cubic Ni6Zn2C(111) (Fm-3m) (thickness t = 4.2 Å) was studied in HSE06 hybrid DFT, where its mean density of states in a window of roughly ±0.2 eV centred on EF equals 0.308 states/eV per atom. tetragonal NbZnGa (P4/nmm) was studied in v2-sregTM, where its mean density of states in a window of roughly ±0.2 eV centred on EF equals 0.228 states/eV per atom. Within DFT (PBEsol), tetragonal ordered YGa0.2Al0.8(110) (P4/mmm) (thickness t = 5.0 Å) is found to have a mean density of states in a window of roughly ±0.2 eV centred on EF of 0.765 states/eV per atom. Within r2SCAN meta-GGA, tetragonal Y5Bi4Se(110) (I4/m) (thickness t = 20.6 Å) is found to have a mean density of states in a window of roughly ±0.2 eV centred on EF of 0.279 states/eV per atom. tetragonal RhPt2(001) (I4_1/amd) (thickness t = 11.6 Å) was studied in DFT (PBEsol), where its mean density of states in a window of roughly ±0.2 eV centred on EF equals 1.927 states/eV per atom. The (10-10) surface of Sc3Rh4Cu (R-3m) (5.1 Å film) was studied in rev-vdW-DF2, where its mean density of states in a window of roughly ±0.2 eV centred on EF equals 0.502 states/eV per atom. trigonal Nb2CuCS2(11-20) (P3m1) (thickness t = 5.0 Å) was studied in DFT-LDA, where its mean density of states in a window of roughly ±0.2 eV centred on EF equals 0.274 states/eV per atom. Within r2SCAN+rVV10, orthorhombic Sc5ZrRh6(010) (Cmmm) (thickness t = 20.2 Å) is found to have a mean density of states in a window of roughly ±0.2 eV centred on EF of 0.542 states/eV per atom. Within DFT (PBEsol), a (001) film of Ni4Al (about 7 Å thick, with Mo for the outermost Al) is found to have a mean density of states in a window of roughly ±0.2 eV centred on EF of 1.093 states/eV per atom. A (100) film of WCo3 (t_film ≈ 8 Å, surface ∥ parent {0001}_hex, Ir replacing the outermost Co) was studied in HSE06 hybrid DFT, where its mean density of states in a window of roughly ±0.2 eV centred on EF equals 0.383 states/eV per atom, its spin polarization near EF equals -15.89 % and its largest atomic spin magnetic moment equals 1.839 μ_B. Within HSE06 hybrid DFT, the (100) surface of Y4AsTe3 (I4/mmm) (15.0 Å film) is found to have a mean density of states in a window of roughly ±0.2 eV centred on EF of 0.380 states/eV per atom. A (100) film of Zr3Ga3Al (about 10 Å thick (on the ordered crystal's own axes)) was studied in r2SCAN meta-GGA, where its mean density of states in a window of roughly ±0.2 eV centred on EF equals 0.417 states/eV per atom.